DFT results

When O-deficient site (V_O) with 2 H added, close to the a-Al2O3/a-SiO2 interface (at a depth of 1.2 Å in amorphous Al2O3 from interface 1) is calculated with HISS (remark: one site in one model; a metastable level in HSE06; the passivant doesn't stay bonded at the defect; includes a wider rearrangement of the stack; an unsure charge correction; the same calculation in HSE06 missed its lab check), the (+4/+3) charge transition level above the VBM of amorphous Al2O3 is 4.14 eV and the (+3/+2) charge transition level above the VBM of amorphous Al2O3 is 1.85 eV.